Calculated properties

Q: What does PET-OMAD give for orthorhombic InVO₄?
A: The isochoric thermal pressure coefficient γ_V (ML potential, 300 K) is 1.13 MPa/K.

Q: What does PET-OMAD give for hexagonal K₄Zn₃Ga₂Sb₃ in P6̄m2?
A: The isochoric thermal pressure coefficient γ_V (ML potential, 300 K) is 1.82 MPa/K.